Simulation summary

rock-salt zirconium mononitride (001), 6.8 Å film / DFT (LDA) / work function φ 2.41 eV [measured: ZrN (Fm-3m): work function 3.9 eV]
CrB-type calcium monosilicide (001), 13.5 Å film / DFT-r2SCAN / work function φ 3.33 eV
hcp cadmium metal (0001), 22.6 Å film / PBEsol+SOC / work function φ 3.95 eV [measured: Cd (A3, P63/mmc): work function 4.1 eV]
rock-salt zirconium monocarbide (001), 14.0 Å film / WC / work function φ 4.06 eV [measured: ZrC (Fm-3m): work function 3.8 eV]
CaH2O2, neutral Ca vacancy in a sheet, 35-atom cell / DFT-PBE / work function φ 5.60 eV
ZnIrHfCa (110) (space group F-43m), 4.7 Å film / DFT-PBEsol / work function φ 3.05 eV
PtZrSi2 (010) (space group Pmc21), 20.8 Å film / DFT-r2SCAN / work function φ 3.02 eV
WN (tungsten mononitride) (space group P63mc), (11-20) face, 8.7 Å film / DFT-PBE / work function φ 4.10 eV [measured: WN (phase not stated): work function 5 eV]
NiPdSi (10-10) (space group P-62m), 10.7 Å film / DFT-PBE / work function φ 4.71 eV
HfTaNbC3 (space group Imm2), (100) surface, 9.5 Å film / DFT-PBEsol / work function φ 3.87 eV
FeB-type titanium monosilicide (010) (space group Pnma), 10.9 Å film / DFT-PBE / work function φ 3.92 eV
NbSiC2, film with its surfaces parallel to the (11-20) planes, about 8 Å thick, with Ta for the outermost Nb / optB88-vdW / work function φ 4.37 eV
TaWN2 (space group Imm2), (100) surface, 8.8 Å film / DFT-PBEsol / work function φ 4.52 eV
Ge4H, two-dimensional (2D) nanosheet, with F for the outermost H / DFT-PBE / work function φ 7.06 eV
GeSSe, I substituting for S in a sheet, 1 in 12 / DFT-PBEsol (remark: doubtful) / work function φ 5.81 eV
trigonal GST124 (10-11), 11.2 Å film / DFT-PBE / work function φ 4.80 eV